r2SCAN predicts that cubic Ti6PtAg intermetallic (Pm-3) has a D_calc of 7.533 g/cm3, a mean nearest-neighbour distance of 2.566 angstrom, an a-axis length of 5.067 angstrom and an average distance from the Ti site to its 14 nearest neighbors of 2.944 angstrom.